{"formula": "Al(CH3)3 adsorbed on Al/Ni-terminated NiAl(110) precovered with 3.0 Me-amd per nm²", "case": "1.64 nm² cell, Me-amd: N,N'-dimethylacetamidinate", "xc": "optB88-vdW//rev-vdW-DF2", "remark": "the same calculation in rev-vdW-DF2 missed its lab check on clean surfaces", "adsorbate binding energy (negative = attractive) [eV]": -0.60}
{"formula": "NO adsorption complex on hydroxylated m-HfO2(-111) (2.3 terminal OH/nm², 2.3 bridging OH/nm², 2.3 H2O/nm²)", "case": "undissociated, 0.76 molecules/nm²", "xc": "rev-vdW-DF2//r2SCAN+rVV10", "remark": "not checked against measurements", "electronic adsorption energy ΔE_ads, exothermic negative [eV]": -0.47}
{"formula": "RhCl3 adsorbed on the Rh(111) surface precovered with 9.9 × 10^14 CO/cm²", "case": "in-plane cell area 1.01 nm²", "xc": "RPBE//rev-vdW-DF2", "remark": "the same calculation in rev-vdW-DF2 missed its lab check on clean surfaces", "adsorbate binding energy (negative = attractive) [eV]": 1.54}
{"formula": "atomic chlorine on the cobalt/silicon-terminated CoSi(100) surface precovered with iodine at 5.1 atoms/nm²", "case": "in-plane cell area 1.17 nm²", "xc": "RPBE//rev-vdW-DF2", "remark": "the same calculation in rev-vdW-DF2 missed its lab check on clean surfaces; the layer rearranges into a higher form than its reference, and a lower one may exist; the search may have missed a lower arrangement of the layer", "adsorbate binding energy (negative = attractive) [eV]": -1.71, "ΔE_ads relative to the clean surface (positive = weaker adsorption) [eV]": 1.30}
{"formula": "WF6 on the α-cristobalite SiO2(101) facet with 4.9 Cl atoms per nm²", "case": "undissociated, 0.61 molecules/nm²", "xc": "RPBE-D3//r2SCAN+rVV10", "remark": "not checked against measurements", "electronic adsorption energy ΔE_ads, exothermic negative [eV]": -0.27}
{"formula": "CH3CH2I adsorbed on Ru(0001) precovered with 11.8 F per nm²", "case": "1.02 nm² cell", "xc": "rev-vdW-DF2", "remark": "this method missed its lab check on clean surfaces", "adsorbate binding energy (negative = attractive) [eV]": -1.37, "ΔE_ads relative to the clean surface (positive = weaker adsorption) [eV]": 0.06}
{"formula": "Ir(EtCp)(cod) adsorbed on Ir(211) precovered with 1.1 (EtCp) per nm²", "case": "1.82 nm² cell, cod: 1,5-cyclooctadiene", "xc": "r2SCAN+rVV10//rev-vdW-DF2", "remark": "the same calculation in rev-vdW-DF2 missed its lab check on clean surfaces; the layer rearranges into a higher form than its reference, and a lower one may exist; an adsorbate's ring lies on the surface, and has nearly left its metal; the search may have missed a lower arrangement of the layer", "adsorbate binding energy (negative = attractive) [eV]": -4.45, "ΔE_ads relative to the clean surface (positive = weaker adsorption) [eV]": 0.70}
{"formula": "W(C6H6)2 adsorbed on the W (110) facet", "xc": "RPBE//rev-vdW-DF2", "remark": "the same calculation in rev-vdW-DF2 missed its lab check", "adsorbate binding energy (negative = attractive) [eV]": -0.03}
{"formula": "Si2Cl6 adsorbed on Si-terminated tetragonal MoSi2(112) precovered with 3.2 PF3 per nm²", "case": "in-plane cell area 1.24 nm²", "xc": "optB88-vdW//rev-vdW-DF2", "remark": "the same calculation in rev-vdW-DF2 missed its lab check on clean surfaces; an adsorbed state may be short-lived", "adsorbate binding energy (negative = attractive) [eV]": -0.89, "ΔE_ads relative to the clean surface (positive = weaker adsorption) [eV]": -0.16}
{"formula": "NbI5 on Si-terminated NbSi2(10-12) with 9.8 H atoms per nm² preadsorbed", "case": "in-plane cell area 1.53 nm²", "xc": "RPBE//rev-vdW-DF2", "remark": "the same calculation in rev-vdW-DF2 missed its lab check on clean surfaces; the surface itself rearranges; the layer rearranges into a higher form than its reference, and a lower one may exist", "adsorbate binding energy (negative = attractive) [eV]": -0.04}
{"formula": "acetylacetone (enol) adsorbed on AlN(10-10), with one NH2 on each top Al and one H on each top N", "case": "coverage 1.08 per nm², intact", "xc": "RPBE-D3//r2SCAN+rVV10", "remark": "not checked against measurements; at best metastable, as a reacted form is lower in r2SCAN+rVV10", "electronic adsorption energy ΔE_ads, exothermic negative [eV]": -0.52}
{"formula": "Co(CO)3(NO) on Al/Co-terminated CoAl(110) with 14.3 preadsorbed Al atoms/nm²", "case": "in-plane cell area 0.91 nm²", "xc": "r2SCAN+rVV10//rev-vdW-DF2", "remark": "the same calculation in rev-vdW-DF2 missed its lab check on clean surfaces; the surface itself rearranges; the layer rearranges into a lower form than its reference; an adsorbed state may be short-lived; the slab's lower magnetic state isn't used", "adsorbate binding energy (negative = attractive) [eV]": -3.17, "ΔE_ads relative to the clean surface (positive = weaker adsorption) [eV]": 0.03}